Formula	Case	Functional	Remark	Result
alpha-quartz silicon dioxide	complex formed by a F dopant on an O site and an As dopant on a Si site (F<sub>O</sub>–As<sub>Si</sub>), most favourable atomic arrangement for each defect charge	HSE06	not checked against measurements	(0/−2) level relative to the valence band maximum 6.99 eV
reaction MoH2(EtCp)2(g) + 9 CH3OH(g) → Mo(s) + 9 CO(g) + 14 CH4(g)	-	ωB97M-V with measured sublimation enthalpies	this method missed its lab check	ΔH(298 K) of reaction -4.03 eV